Calculated properties

According to HSE06 on r²SCAN geometries, an O atom (bonded to 3 Ga; to 1 In and 2 Ga without the defect; 3.26 Å from the defect) at an O vacancy holding one H (charge -1; as H on metal; the missing O was bonded to 1 In, 1 Ga and 1 Zn; nearest metals Ga at 1.7 Å, In at 2.0 Å, Zn at 2.2 Å, Ga at 3.2 Å and Ga at 3.7 Å) in amorphous InGaZnO_x (In/Ga/Zn molar ratio 1/4/1) (remark: such values missed their lab check; a learned potential made the glass; metals trap two of the electrons, and in HSE06 such forms are almost never as stable as charge +1) has a quadrupole coupling C_Q of ¹⁷O of 6.47 MHz.
According to r²SCAN+rVV10, a single Mn adatom on Al(111) under 1.5% of biaxial compression (remark: this method missed its lab check on metal adatoms) has an adsorption energy from the free atom (negative if bound) of -2.092 eV.
At the DD-r²SCAN level, S on O's site next to interstitial H in monoclinic HfO2 (P21/c) (in its lowest form at each charge) (remark: not checked against measurements) shows a lowest principal value of the elastic dipole (positive if it expands the crystal) (charge +3, Fermi level at the valence band top) of 5.7 eV, a middle principal value of the elastic dipole (positive if it expands the crystal) (charge +3, Fermi level at the valence band top) of 13.8 eV and a highest principal value of the elastic dipole (positive if it expands the crystal) (charge +3, Fermi level at the valence band top) of 23.7 eV.
At the transition-state theory on r²SCAN+rVV10 level, one F atom on defective freestanding ML 1H-MoS2 (single S vacancy in the top plane) (remark: not checked against measurements; bonds of the sheet break open; the atom probably desorbs more easily than it passes; rough, by a factor of ten or more; no tunnelling) shows a log10 of the rate of crossing the barrier through the sheet in s⁻¹ (from where it lands from above, 25 °C) of -88.0, a log10 of the prefactor for crossing the barrier through the sheet in s⁻¹ (from where it lands from above, 25 °C) of 12.7, a log10 of the rate of crossing the barrier through the sheet in s⁻¹ (from where it lands from above, 400 °C) of -31.8 and a log10 of the prefactor for crossing the barrier through the sheet in s⁻¹ (from where it lands from above, 400 °C) of 12.8.
At the DFT-r2SCAN level, a Zn atom (bonded to 5 O; to 4 O without the defect; 3.01 Å from the defect) at an O vacancy (charge +2; the missing O was bonded to 2 In and 2 Zn; nearest metals Zn at 1.9 Å, In at 1.9 Å, Zn at 2.0 Å, In at 2.5 Å and Zn at 3.0 Å) in amorphous indium zinc oxide with an atomic In:Zn ratio of 1:2 (remark: such values missed their lab check; a learned potential made the glass) shows a quadrupole coupling C_Q of ⁶⁷Zn of 16.6 MHz and a field-gradient asymmetry η of 0.33.
At the r²SCAN+rVV10 level, the reaction Al-O + HCl → Al-Cl + H-O of one molecule with one Al-O bond in amorphous-phase HfAl2O5 (for one 1.99 Å Al–O bond chosen for a low-energy transition state, attacked Al bonded to 5 O, leaving O bonded to 2 Al and 1 Hf at 86° and 130° to that bond) (remark: this method missed its lab check on reaction energies; a learned potential made the glass; other bonds change too; the search is unsure in glasses with a metal; the molecule falls apart with no barrier) shows a free energy of reaction (each gas at 1 bar, 25 °C) of 0.28 eV, a free energy of reaction (each gas at 1 bar, 400 °C) of 0.92 eV and a free energy of reaction (each gas at 1 bar, 900 °C) of 1.75 eV.
According to r²SCAN+rVV10, the band of the bend of CH bonded to two C and Ru (mixed with the C-C stretch of CH bonded to two C and Ru; the 2nd highest in wavenumber of 4 such; 2 modes per cell) at the reacting site before the step O-H* + O-Ru(C5H5)* → (O)2Ru* + CpH (earlier: RuCp2 binds at O-H and loses Cp as CpH) on amorphous SiO2 with a surface OH density of 4.1 nm⁻² (1.5 nm² supercell) (remark: such values missed their lab check in r2SCAN+rVV10; one small patch, and a learned potential made the glass) has a harmonic wavenumber (intensity-weighted mean) of 1063 cm-1.
At the DFT-PBEsol level, the band of the bend of OH bonded to Ga and In (the higher in wavenumber of 2 such; one mode per cell) at the reacting site after the step O-H* + O-Si(SiCl3)Cl2* → (O)2Si(SiCl3)Cl* + HCl (earlier: Si2Cl6 binds at O-H and loses Cl as HCl; SiCl3 = trichlorosilyl) on amorphous InGaZnO4 with a surface OH density of 6.9 nm⁻² (1.2 nm² supercell) (remark: not checked against measurements; one small patch, and a learned potential made the glass; another conformer than in r2SCAN+rVV10; a dipole slope is far from the other methods'; the product may have lower forms) shows an infrared intensity (per cell, field normal to the surface) of 4.1 km/mol.
At the HSE06 at r²SCAN's lattice level, the phosphorus-magnesium pair (PC–MgSi) in 4H-SiC (4H polytype, charge +2, C3v symmetry, atom: the defect's Mg, with 4 C and 1 P as neighbours) (remark: the ground state's spin is unsure) shows a single-atom (Einstein) wavenumber (stiffest axis, with all other atoms held) of 375 cm-1.
At the harmonic transition-state theory on rev-vdW-DF2 level, the ligand-dissociation step Ru(cyclo[C(CHCH3)CHCHCHCH])* ⟶ Ru* + cyclo[C(CHCH3)CHCHCHCH]* at the Ru(10-11) surface (remark: this method missed its lab check on barriers; an adsorbate's ring lies on the surface, and has nearly left its metal) shows a log10 of the forward rate constant in s⁻¹ (200 °C) of 10.1, a log10 of the forward rate constant in s⁻¹ (300 °C) of 10.6 and a log10 of the forward rate constant in s⁻¹ (400 °C) of 10.9.
According to LAK on r²SCAN geometries, an O atom (bonded to 1 In, 1 Ga and 2 Zn; 2.76 Å from the defect) at an O vacancy holding one H (charge +1; as H on metal; the missing O was bonded to 2 In, 1 Ga and 1 Zn; nearest metals Ga at 1.7 Å, In at 2.2 Å, In at 2.5 Å, Zn at 2.5 Å and Ga at 3.2 Å) in amorphous InGaZnO_x (In/Ga/Zn molar ratio 2/1/3) (remark: such values missed their lab check; a learned potential made the glass) has a quadrupole coupling C_Q of ¹⁷O of 2.42 MHz.
According to LAK on r²SCAN geometries, an O atom (bonded to 4 Zn; 3.39 Å from the defect) at an O vacancy (charge 0; the missing O was bonded to 4 Zn; nearest metals Zn at 1.6 Å, Zn at 1.8 Å, Zn at 1.9 Å, Zn at 2.1 Å and Zn at 3.5 Å) in amorphous indium zinc oxide with an atomic In:Zn ratio of 1:3 (remark: such values missed their lab check; a learned potential made the glass) has a quadrupole coupling C_Q of ¹⁷O of -1.05 MHz.